Calculated properties

With r2SCAN+rVV10, we obtain for ordered Sn0.5Ge0.5Se in Pmn21, orthorhombic a polar well depth upper bound of 43.8 meV/atom and a non-polar reference's energy above the crystal of 43.8 meV/atom.
Calculations on Sr4Zr4O11 in Pm, monoclinic with r²SCAN yield a polar well depth upper bound of 11.2 meV/atom and a non-polar reference's energy above the crystal of 11.2 meV/atom.